DFT results

Formula	Symmetry	Functional	Remark	Enthalpy of formation [eV per atom]	experimental value
ZnSiSe3	#161	GGA-PBEsol	doubtful: it includes the strain energy of another functional's geometry	-0.28	-
TiVGe2	#65	r2SCAN+rVV10	doubtful: it includes the strain energy of another functional's geometry	-0.30	-
Hg2Na2CS	#187	MACE-MPA-0 (machine-learned potential)	doubtful: it relaxed to a cell whose proportions differ from the given one's by over 8%	0.40	-
Ru2TaTiSi4	#10	GGA-PBEsol	doubtful: it includes the strain energy of another functional's geometry	-0.57	-
Sn2Si3CGe4	#160	GGA-PBEsol	-	0.34	-
Al2Ga4P3As3	#156	GGA-PBEsol	-	-0.39	-
W3HfS4O4	#65	GGA-PBEsol	doubtful: it includes the strain energy of another functional's geometry	-1.41	-
Hf3ZrO8	Amm2	r²SCAN	doubtful: it includes the strain energy of another functional's geometry	-3.75	-
Cd2SnSe3	#139	DFT-LDA	-	-0.45	-
α-GaAsO4	P3121	DFT-LDA	doubtful: it includes the strain energy of another functional's geometry	-1.57	formation enthalpy = -240.6 kcal/mol (298 K)
VTi2La4O12	#2	PBE+U	-	-3.62	-
Ni3Rb2S4	#69	r²SCAN	-	-0.89	-
Li2BiNbO6	R-3	r²SCAN	doubtful: it includes the strain energy of another functional's geometry	-2.01	-
Al10InBa10Sb	#25	GGA-PBE	doubtful: it includes the strain energy of another functional's geometry	-0.45	-
pyrochlore Ti2Lu2O7	#227	GGA-PBEsol	-	-3.40	-
A-type Y2O3	P-3m1	MACE-MPA-0 (machine-learned potential)	-	-3.64	Y2O3 (Ia-3): formation enthalpy = -1905.3 kJ/mol (298 K)
AlInO3	#221	r²SCAN	-	-2.14	-
Al6Se5S	#8	r2SCAN+rVV10	doubtful: it includes the strain energy of another functional's geometry	-0.85	-
AlEr3N	#221	MACE-MPA-0 (machine-learned potential)	-	-0.97	-
TaZrC2	#123	rSCAN	-	-0.91	-
VTa3O10	#38	r²SCAN	-	-2.82	-
InTh2H4	#140	MACE-MPA-0 (machine-learned potential)	-	-0.52	-
TaScPb2O6	#123	vdW-DF-C09	doubtful: it includes the strain energy of another functional's geometry	-2.59	-
VNiP	F-43m	GGA-PBEsol	-	-0.35	-